Formula	Symmetry	Case	Method	Remark	Relaxation volume (charge state +1, electron reservoir at the VBM) [Å³]	Relaxation volume ΔV_rel of the +1 charge state, Fermi energy at the conduction band edge [Å³]
β-gallia	No. 12	Be(Ga)-Fe(Ga) complex, ground-state structure at each charge state q	DD-r2SCAN	not checked against measurements	-8.2	-1.0